DFT results

r²SCAN gives Zr5In4Al (No. 123) an intensity reflection coefficient at 450 nm of 46 %, an intensity reflection coefficient at 550 nm of 45 %, an intensity reflection coefficient at 633 nm of 48 % and an intensity reflection coefficient at 650 nm of 49 %.

r²SCAN predicts that Gd2YN3 (No. 164) has an intensity reflection coefficient at 450 nm of 25 %, an intensity reflection coefficient at 550 nm of 26 %, an intensity reflection coefficient at 633 nm of 28 % and an intensity reflection coefficient at 650 nm of 28 %.